Computed values

We ran HSE06 on r²SCAN geometries on a Zn atom (bonded to 4 O; 3.58 Å from the defect) at interstitial H (charge +1; as a hydroxyl; nearest metals Zn at 2.4 Å, Ga at 2.5 Å, In at 2.7 Å, In at 2.7 Å and In at 3.0 Å) in a-InGaZnO (In:Ga:Zn = 5:1:6) (remark: such values missed their lab check; a learned potential made the glass; includes a lasting rearrangement of the glass) and found that its zinc-67 quadrupolar coupling C_Q is 10.6 MHz.

When initially bare Si(100), with buckled dimers (p(2×2)), after adsorbing 3.4 S per nm² (1.18 nm² cell) is calculated with RPBE//r²SCAN+rVV10 (remark: a rebuilt layer, which a real surface needn't reach; r2SCAN+rVV10 missed its lab check on level shifts), the change in the vacuum level from the unmodified surface, with potentials aligned deep in the slab is 0.54 eV.

When a Si atom (bonded to 4 O at 1.61 to 1.66 Å; bonded to the added O; 1.7 Å into the amorphous SiO2 from the interface) at interstitial O (charge -2; 0.4 Å into the amorphous SiO2 from the interface) in a stack of a-Al₂O₃ on a-SiO₂ is calculated with r²SCAN ΔSCF on HSE06 geometries (remark: atoms' shifts narrowly missed their lab check; one small model of the interface; includes a wider rearrangement of the stack; atoms move off their sites; a lower structure may be missing; the frozen core made Si's shifts 12% too large in test molecules), the silicon 2p binding energy minus its average over the interior of the amorphous SiO₂ lacking the defect is -1.54 eV.

When Pd on Al's site in AlSb in F-43m (with the pure elements as reservoirs) is calculated with hybrid DFT (HSE06) (remark: a hybrid suits this metal reservoir poorly; not checked against measurements), the E_f(q = -3, E_F = E_VBM) is 4.96 eV.

When a Zn atom (neighbours O at 1.95, 2.03, 2.03 and 2.09 Å; nearest metal Zn at 2.86 Å; 3.27 Å from the defect) at an O vacancy (charge +2; the missing O was bonded to 1 In and 3 Zn; nearest metals Zn at 1.6 Å, Zn at 2.2 Å, Zn at 2.2 Å, In at 3.2 Å and In at 3.3 Å) in amorphous In-Zn oxide (In:Zn = 1:2) is calculated with r²SCAN ΔSCF (remark: not checked against measurements; a learned potential made the glass; includes a lasting rearrangement of the glass; without the cell's charged background, about 0.2 eV higher per unit of positive charge), the core-electron binding energy shift ΔCEBE of Zn 2p from the Zn mean in the defect-free film is 0.35 eV.

When F in-diffusion at Al/Co-terminated CoAl(110) (F coverage 4.4 nm⁻² (3 per cell), least strongly bound atom, lowest-energy adsorption site → lowest-energy subsurface site (depth ≤ 2.15 Å), others stay on the surface) is calculated with rev-vdW-DF2 + harmonic transition-state theory (remark: not checked against measurements), the log₁₀(k/s⁻¹) at 200 °C is -34.8, the log₁₀(k/s⁻¹) at 300 °C is -26.5 and the log₁₀(k/s⁻¹) at 400 °C is -20.7.

We ran DD-PBE0 on HSE06 geometries on the tungsten-silicon pair (WHf–SiHf) in ordered Hf₀.₅Zr₀.₅O₂ in Pc (polar o-phase, alternating Hf and Zr (001) layers, charge state 0, total spin S = 1, near-C1 point symmetry) and found that its net spin magnetization summed over all Hf sites is 0.03 electrons, its net spin magnetization summed over all O sites is 0.42 electrons, its net spin magnetization summed over all Si sites is 0.00 electrons, its net spin magnetization summed over all W sites is 1.48 electrons and its net spin magnetization summed over all Zr sites is 0.08 electrons.

When an O atom (bonded to 1 In and 2 Ga; 3.28 Å from the defect) at interstitial H (charge +1; as a hydroxyl; nearest metals Zn at 2.4 Å, Zn at 2.5 Å, Zn at 2.6 Å, Ga at 2.9 Å and Zn at 3.2 Å) in a-InGaZnO (In:Ga:Zn = 2:1:3) is calculated with LAK on r²SCAN geometries (remark: such values missed their lab check; a learned potential made the glass; includes a lasting rearrangement of the glass), the NQCC C_Q for ¹⁷O is 4.11 MHz.

When the band of the antisymmetric C-H stretch of CH3 bonded to C (2 modes per cell) at the reacting site after the step O-MoCl4* + AlEt3 → O-MoEtCl3* + AlEt2Cl (earlier: MoCl5 binds at O-H and loses Cl as HCl) on hydroxylated α-cristobalite SiO₂(101) (single silanols, 4.9 OH/nm²) (lateral cell size 1.6 nm²) is calculated with DFT (PBEsol) (remark: not checked against measurements; another conformer than in r2SCAN+rVV10; the product may have lower forms), the infrared intensity I_⊥ (per cell, field perpendicular to the surface plane) is 1.5 km/mol.

We ran optB88-vdW//rev-vdW-DF2 on OH on the mixed aluminum/ruthenium-terminated RuAl (110) surface (remark: the same calculation in rev-vdW-DF2 missed its lab check) and found that its reaction energy of formation from gaseous H₂O and gaseous H₂ is -0.87 eV.

We ran ωB97M-V/SMD//B3LYP-D4 with 12 explicit outer waters on [Ba(H₃SiO₄)(H₂O)₈]⁺ dissolved in water (capped square antiprismatic, singlet, ligand bound by 1 OH, protonated at O ×2 and coordinated O; ligand, in any protonation state: silicate) and found that its sum of IAO charges on the outer-shell water molecules is 0.37 e.

When nitrogen diffusing interstitially in hexagonal AlTa₂C in P6₃/mmc (at the highest saddle for 3D diffusion, N coordinated by 6 Ta, host C displaced off lattice sites) is calculated with DFT (r2SCAN), the Bader charge on N is -1.77 e and the QTAIM atomic basin volume of N is 9.6 Å^3.

When interstitial C in wurtzite ZnO in P63mc (charge +1, 1 unpaired electron, no free-carrier scattering, 1e20 defects/cm³, averaged over directions) is calculated with r²SCAN + T-matrix and Boltzmann transport (remark: this method missed its lab check on dopants that give free carriers; the defect's scattering is probably a little low; leaves out scattering by the defect's spin or reorientation; rough, as an atom is too loosely held to be harmonic), the κ_lat at 300 K with defect-induced IFC changes alone (defect mass set to zero) is 31.2 W/(m K).

When a silicon self-interstitial (Siᵢ) in tetragonal Zr₂Si in I4/mcm (interstitial void site, not a split interstitial, lowest-energy configuration found) is calculated with PBEsol + dilute-defect thermodynamics with r²SCAN vibrations (remark: not checked against measurements), the lg c_d at thermal equilibrium, 400 °C, stoichiometric material, c_d per lattice site is -27.5, the base-10 logarithm of the equilibrium number of defects per lattice site at 400 °C in off-stoichiometric material with 0.2 at.% excess silicon is -17.6 and the base-10 logarithm of the equilibrium number of defects per lattice site at 400 °C in off-stoichiometric material with 0.2 at.% excess zirconium is -39.2.

When α-Ga₂O₃:W (R-3c) with W_Ga on 3.12% of Ga sites, 1.3×10²¹ cm⁻³ (neutral dopant array, unrelaxed cell (undoped r2SCAN lattice), site symmetry 3, SOC off) is calculated with TASK on r²SCAN geometries (remark: not checked against measurements), the root-mean-square matrix element for electron scattering by dopants, multiplied by the cell volume, at wavevector transfer 0.70 Å⁻¹ and 1.31 eV from the band edge is 44 eV Å³.

We ran r²SCAN-D4/SMD//B3LYP-D4 on cleavage of Si–P in SiF₃–PH₂ by OH⁻ (aq.), phosphorus-doped Si cluster model (microsolvated by 3 extra waters, 1 mol/L etchant, associative route) (remark: this method missed its lab check; in ωB97M-V/SMD it lies below a neighboring minimum, so is no barrier from that side) and found that its Gibbs energy ΔG of transition state 3 (hydrogen transfer step) with respect to infinitely separated reactants at 25 °C is -47.3 kJ mol⁻¹.

We ran DD-PBE0 on HSE06 geometries on the lutetium-aluminum pair (LuHf–AlHf) in baddeleyite-type HfO₂ (charge -1, spin 1/2, about C1 symmetry, nucleus: Hf with 7 O at 2.07 to 2.21 Å, 3.17 Å from the atom with the most spin) (remark: this charge is never the stable one; the isotropic part lacks core polarization) and found that its ¹⁷⁷Hf Fermi contact hyperfine interaction is -8.07 MHz and its ¹⁷⁷Hf dipolar HFC A_dip (A∥ = A_iso + 2A_dip) is -0.35 MHz.

We ran ωB97M-V//ωB97X-D3(BJ) on the gas-phase dissociative ionization e⁻ + Cu(OH)(iPr-amd) → Cu(iPr-amd)⁺ + OH + 2 e⁻ (iPr-amd: N,N'-diisopropylacetamidinato) (remark: not checked against measurements) and found that its thermochemical onset at 0 K is 9.85 eV.

When CH3CHOH adsorbed on Ru(0001) precovered with 9.8 O per nm² (1.02 nm² cell) is calculated with rev-vdW-DF2, the d_min(C–Ru), adsorbate C to surface Ru is 2.17 Å, the d_min(O–Ru), adsorbate O to surface Ru is 2.18 Å, the d_C–H of the adsorbed species is 1.10 Å, the d(C–C) in the adsorbate is 1.51 Å, the d_C–O of the adsorbed species is 1.49 Å and the d_O–H of the adsorbed species is 0.98 Å.

We ran binary-encounter-Bethe (BEB) theory on G0W0 levels//ωB97X-D3(BJ) on gaseous TiCl2Br (name: bromodichlorotitanium) (remark: not checked against measurements) and found that its total electron-impact ionization cross section at 10 eV is 0.0117 Å², its total electron-impact ionization cross section at 12 eV is 0.231 Å², its total electron-impact ionization cross section at 15 eV is 2.38 Å², its total electron-impact ionization cross section at 20 eV is 6.05 Å², its total electron-impact ionization cross section at 30 eV is 10.5 Å² and its total electron-impact ionization cross section at 50 eV is 13.8 Å².

When the reaction of gaseous Mo(CO)₆ with 8 SiHCl₃(g) to give solid MoSi₂, 6 SiCl₄(g), 6 CO(g) and 4 H₂(g) is calculated with ωB97M(2) with measured sublimation enthalpies and rev-vdW-DF2's formation energy of the solid (remark: the same calculation in ωB97M-V missed its lab check), the change in enthalpy on reaction, ΔH, at 298 K is 1.54 eV.

When Hf on Al's site next to Mg on Al's site in theta-Al2O3 in C2/m (charge +1, spin 1/2, on the Al site with 6 O at a mean 1.93 Å and the Al site with 6 O at a mean 1.93 Å, about C1 symmetry, nucleus: Al with 4 O at 1.73 to 1.83 Å, 1.83 Å from the atom with the most spin) is calculated with DD-PBE0 on HSE06 geometries (remark: HSE06, which gave the structure, may spread the hole too far), the aluminum-27 nuclear quadrupole coupling eQV_zz/h is 10.6 MHz and the spin density integrated over the atom's Voronoi cell is -0.003 electrons.

We ran r²SCAN+rVV10 on rescaled r²SCAN geometries on carbon trapped by the phosphorus vacancy in hexagonal MoP in P6̄m2 (6-fold Mo-coordinated C, relative to the defect-free host, chemical potentials of diamond and pure P) (remark: not checked against measurements) and found that its solution energy E_sol excluding zero-point energy is 2.36 eV.

When a Ga atom (neighbours O at 1.82, 1.82, 1.88 and 1.91 Å; nearest metal Ga at 2.83 Å; 2.61 Å from the defect) at interstitial H (charge +1; as a hydroxyl; nearest metals Zn at 2.4 Å, Ga at 2.6 Å, In at 2.7 Å, Ga at 2.9 Å and Ga at 3.3 Å) in a-InGaZnO (In:Ga:Zn = 1:4:1) is calculated with DFT (r2SCAN) (remark: such values missed their lab check; a learned potential made the glass), the ⁷¹Ga QCC (C_Q) is -21.5 MHz and the electric field gradient asymmetry parameter is 0.56.